La8PdZn2 (space group C2/m) by DFT (r2SCAN) → absolute value of the nuclear quadrupole coupling constant of zinc 8.01 MHz, Zn NQR frequency ν_NQR (highest line) 2.35 MHz
hexagonal Ti6Ga2Al (space group P-62m) by DFT (r2SCAN) → absolute value of the nuclear quadrupole coupling constant of aluminum 7.73 MHz, Al NQR frequency ν_NQR (highest line) 2.32 MHz
monoclinic CuN2F2 (space group C2/m) by r2SCAN+rVV10 → absolute value of the nuclear quadrupole coupling constant of nitrogen 5.65 MHz, N NQR frequency ν_NQR (highest line) 4.26 MHz, electric field gradient Vzz at F -8.14 ×10²¹ V/m², electric field gradient asymmetry η at the fluorine nucleus 0.70
tetragonal CoGaCrO4 (space group P4122) by r2SCAN+U → absolute value of the nuclear quadrupole coupling constant of gallium 8.18 MHz, Ga NQR frequency ν_NQR (highest line) 4.09 MHz, electric field gradient Vzz at Cr -1.40 ×10²¹ V/m², electric field gradient asymmetry η at the chromium nucleus 0.03, absolute value of the nuclear quadrupole coupling constant of chromium 5.07 MHz, Cr NQR frequency ν_NQR (highest line) 2.54 MHz
NiRu3Sb12 (space group R-3) by r2SCAN+rVV10 → absolute value of the nuclear quadrupole coupling constant of ruthenium 36.9 MHz, Ru NQR frequency ν_NQR (highest line) 11.1 MHz
ZrTiCo (space group P4/nmm) by DFT (r2SCAN) → absolute value of the nuclear quadrupole coupling constant of titanium 6.75 MHz, Ti NQR frequency ν_NQR (highest line) 1.45 MHz, electric field gradient Vzz at Co 3.21 ×10²¹ V/m², electric field gradient asymmetry η at the cobalt nucleus 0.00, absolute value of the nuclear quadrupole coupling constant of cobalt 32.6 MHz, Co NQR frequency ν_NQR (highest line) 6.99 MHz
orthorhombic Ca2ZnHfS5 (space group Cmc21) by DFT (r2SCAN) → absolute value of the nuclear quadrupole coupling constant of hafnium 745 MHz, Hf NQR frequency ν_NQR (highest line) 154 MHz
orthorhombic Sr2ZnRuO5 (space group Cmc21) by DFT (r2SCAN) → absolute value of the nuclear quadrupole coupling constant of ruthenium 82.4 MHz, Ru NQR frequency ν_NQR (highest line) 24.7 MHz
monoclinic ScHf2ZrAs4 (space group P2/m) by DFT (r2SCAN) → absolute value of the nuclear quadrupole coupling constant of zirconium 4.11 MHz, Zr NQR frequency ν_NQR (highest line) 1.13 MHz
trigonal KInThBr6 (space group P-31c) by r2SCAN+rVV10 → absolute value of the nuclear quadrupole coupling constant of indium 31.5 MHz, In NQR frequency ν_NQR (highest line) 5.25 MHz, electric field gradient Vzz at Th 5.72 ×10²¹ V/m², electric field gradient asymmetry η at the thorium nucleus 0.00, absolute value of the nuclear quadrupole coupling constant of thorium 430 MHz, Th NQR frequency ν_NQR (highest line) 129 MHz
HfZrTi2N4 (space group P2/m) by DFT (r2SCAN) → absolute value of the nuclear quadrupole coupling constant of zirconium 1.84 MHz, Zr NQR frequency ν_NQR (highest line) 0.495 MHz
tetragonal Ag2NiVS4 (space group P-42m) by DFT (r2SCAN) → absolute value of the nuclear quadrupole coupling constant of sulfur 6.27 MHz, S NQR frequency ν_NQR (highest line) 3.47 MHz